Task: estimate the r2SCAN meta-GGA result for RbCa2Nb3O10 [P4/mmm].
Answer: Rb-site V_zz 1.88 ×10²¹ V/m², asymmetry parameter of the electric field gradient at Rb 0.00, absolute value of the nuclear quadrupole coupling constant of rubidium 6.07 MHz, frequency of the uppermost Rb NQR line 3.04 MHz, Ca-site V_zz 1.01 ×10²¹ V/m² and asymmetry parameter of the electric field gradient at Ca 0.00

Task: estimate the r2SCAN meta-GGA result for Zr5Sb3As [P63/mcm].
Answer: Sb-site V_zz 10.3 ×10²¹ V/m², asymmetry parameter of the electric field gradient at Sb 0.13, absolute value of the nuclear quadrupole coupling constant of antimony 135 MHz, frequency of the uppermost Sb NQR line 40.4 MHz, As-site V_zz 10.2 ×10²¹ V/m² and asymmetry parameter of the electric field gradient at As 0.00

Task: estimate the r2SCAN meta-GGA result for CaAg6Al6 [Immm].
Answer: Ca-site V_zz 0.33 ×10²¹ V/m², asymmetry parameter of the electric field gradient at Ca 0.97, absolute value of the nuclear quadrupole coupling constant of calcium 0.322 MHz and frequency of the uppermost Ca NQR line 0.062 MHz

Q: What does r2SCAN meta-GGA give for Cs2Gd4Cu4S9 [C2/m]?
A: The Cs-site V_zz is 7.05 ×10²¹ V/m², the asymmetry parameter of the electric field gradient at Cs is 0.85, the absolute value of the nuclear quadrupole coupling constant of cesium is 0.585 MHz and the frequency of the uppermost Cs NQR line is 0.115 MHz.

Q: What does r²SCAN+rVV10 give for ZnNiMnTe3 [P21/m]?
A: The Zn-site V_zz is -1.41 ×10²¹ V/m², the asymmetry parameter of the electric field gradient at Zn is 0.49, the absolute value of the nuclear quadrupole coupling constant of zinc is 4.17 MHz, the frequency of the uppermost Zn NQR line is 1.20 MHz, the Ni-site V_zz is 1.34 ×10²¹ V/m² and the asymmetry parameter of the electric field gradient at Ni is 0.87.

Q: What does r2SCAN meta-GGA give for Sr6RhCu [P-31c]?
A: The Sr-site V_zz is -5.43 ×10²¹ V/m², the asymmetry parameter of the electric field gradient at Sr is 0.19, the absolute value of the nuclear quadrupole coupling constant of strontium is 40.0 MHz, the frequency of the uppermost Sr NQR line is 6.65 MHz, the Rh-site V_zz is 0.77 ×10²¹ V/m² and the asymmetry parameter of the electric field gradient at Rh is 0.00.

Q: What does r2SCAN meta-GGA give for Na2Sc2NpS6 [C2/m]?
A: The Na-site V_zz is -0.27 ×10²¹ V/m², the asymmetry parameter of the electric field gradient at Na is 0.15, the absolute value of the nuclear quadrupole coupling constant of sodium is 0.680 MHz, the frequency of the uppermost Na NQR line is 0.341 MHz, the Sc-site V_zz is 0.61 ×10²¹ V/m² and the asymmetry parameter of the electric field gradient at Sc is 0.42.

Task: estimate the r²SCAN+rVV10 result for Fr2Rh3Se4 [Fmmm].
Answer: Fr-site V_zz -10.9 ×10²¹ V/m², asymmetry parameter of the electric field gradient at Fr 0.35, Se-site V_zz -8.18 ×10²¹ V/m² and asymmetry parameter of the electric field gradient at Se 0.05

Task: estimate the r2SCAN meta-GGA result for Gd2Ir2O7 [Fd-3m].
Answer: Gd-site V_zz -23.3 ×10²¹ V/m², asymmetry parameter of the electric field gradient at Gd 0.00, absolute value of the nuclear quadrupole coupling constant of gadolinium 715 MHz and frequency of the uppermost Gd NQR line 358 MHz

Q: What does r²SCAN+rVV10 give for YPuBr6 [C2]?
A: The Y-site V_zz is 0.85 ×10²¹ V/m² and the asymmetry parameter of the electric field gradient at Y is 0.23.

Q: What does r²SCAN+rVV10 give for Rb4RhSbBr12 [P4/mmm]?
A: The Rb-site V_zz is -1.12 ×10²¹ V/m², the asymmetry parameter of the electric field gradient at Rb is 0.44, the absolute value of the nuclear quadrupole coupling constant of rubidium is 3.61 MHz, the frequency of the uppermost Rb NQR line is 1.86 MHz, the Sb-site V_zz is 0.06 ×10²¹ V/m² and the asymmetry parameter of the electric field gradient at Sb is 0.00.

Q: What does r2SCAN meta-GGA give for Ta3Fe8Ga [P3m1]?
A: The Ga-site V_zz is -0.17 ×10²¹ V/m², the asymmetry parameter of the electric field gradient at Ga is 0.00, the absolute value of the nuclear quadrupole coupling constant of gallium is 0.698 MHz and the frequency of the uppermost Ga NQR line is 0.349 MHz.